According to LDA, orthorhombic GeSe has a high-frequency dielectric constant of 22.2.